compound & symmetry & theory & result & expt. \\
\hline
IrF4 & P21/c & r2SCAN+rVV10 shifted to the HSE06 gap & RI at 589 nm (54° from the c axis) 2.21; index of refraction along b at a wavelength of 589 nm 3.22; refractive index at 589 nm for light polarized at 25° to a 2.95 & - \\
TiRuRh2 & P4/mmm & r²SCAN & interband contribution to ε_2 at 0.5 eV 73; interband contribution to ε_2 at 0.75 eV 45; interband contribution to ε_2 at 1 eV 37; interband contribution to ε_2 at 1.25 eV 55; interband contribution to ε_2 at 1.5 eV 43; interband contribution to ε_2 at 2 eV 43 & - \\
Sb2Se3 & R-3c & r2SCAN+rVV10 & mean Bader charge on antimony atoms 1.06 e; mean Bader charge on selenium atoms -0.70 e & - \\
ZnPt3Y2 & Fmmm & r²SCAN & per-atom electron population of the occupied Y(4d) states 2.0; Y 4d-band center vs. E_F (occupied states) -3.03 eV; per-atom electron population of the occupied Pt(5d) states 9.1; Pt 5d-band center vs. E_F (occupied states) -3.28 eV; per-atom electron population of the occupied Zn(3d) states 9.9; Zn 3d-band center vs. E_F (occupied states) -7.49 eV & - \\
Na2Sn(OH)6 & R-3 & r2SCAN+rVV10 shifted to the HSE06 gap & ordinary index n_o at 589 nm (E ⊥ c) 1.60; n (E ∥ c, λ = 589 nm) 1.59 & refractive index = 1.568 (hexagonal, single crystal, at 589 nm, in the basal plane), refractive index = 1.582 (hexagonal, single crystal, at 589 nm, along c) \\
Zn2Sc & P63/mmc & r²SCAN & cell volume per atom 16.5 Å3/atom & - \\
C26H32N10NiS2 & P-1 & r2SCAN+rVV10 & per-atom electron population of the occupied H(1s) states 0.7; band center ε_1s − E_VBM of occupied H states -6.62 eV; per-atom electron population of the occupied S(3p) states 4.4; band center ε_3p − E_VBM of occupied S states -1.98 eV & - \\
VUNaO6 & P21/c & r²SCAN & electron density-of-states effective mass 8.9 mₑ; effective density of states in the conduction band at room temperature 6.7e+20 cm⁻³; energy separation between the two lowest conduction bands 0.00 eV; hole effective mass m_p* 3.3 mₑ; m_dh* 3.1 mₑ; effective density of states in the valence band at room temperature 1.4e+20 cm⁻³ & - \\
GaYb3C & Pm-3m & r²SCAN & cell volume per atom 22.3 Å3/atom & - \\
Nb5VMo6 & Immm & r²SCAN & formation enthalpy -0.11 eV atom⁻¹ & - \\
Ag2Mg5Sc5 & C2/m & r²SCAN & formation enthalpy -0.04 eV atom⁻¹ & - \\
MgBrCl & C2/m & r2SCAN+rVV10 shifted to the HSE06 gap & photon energy at which the direct absorption coefficient reaches 1 μm⁻¹ 6.10 eV; theoretical energy difference ΔE (absorption onset minus band gap) 0.06 eV; photon energy at which the direct absorption coefficient reaches 10 μm⁻¹ 7.08 eV; 589 nm absorption coefficient due to k-conserving transitions 0.00 per μm; photovoltaic efficiency limit of a 0.5 μm film from direct optical transitions 0.0 % & - \\
AmRa2K3O6 & C2/m & r²SCAN & mean Bader charge on potassium atoms 0.82 e; mean Bader charge on radium atoms 1.56 e; mean Bader charge on americium atoms 2.35 e; mean Bader charge on oxygen atoms -1.32 e & - \\
AlInSr2Te5 & Cmc21 & r2SCAN+rVV10 & c-axis hole mass m_h,c 0.52 mₑ; effective mass of holes in the a direction 1.8 mₑ; m_h* (∥ b) 3.2 mₑ & - \\
V2PaNa3Te6 & C2/m & r2SCAN+rVV10 & magnetic moment per atom 0.50 Bohr magnetons per atom & - \\
Cs3GeCl7 & P4/mbm & r2SCAN+rVV10 & energy separation between the two highest valence bands 0.00 eV & - \\